Compound & Space group & Method & Hill shear modulus [GPa] & E_VRH [GPa] & Elastic stiffness coefficient c11 [GPa] & Elastic stiffness coefficient c12 [GPa] & Elastic stiffness coefficient c13 [GPa] & Elastic stiffness coefficient c33 [GPa] \\
\hline
Y4AuZn2Al & No. 166 & PET-OMat-S (machine-learned potential) & 30.21 & 78.30 & 112.8 & 44.63 & 34.98 & 121.4 \\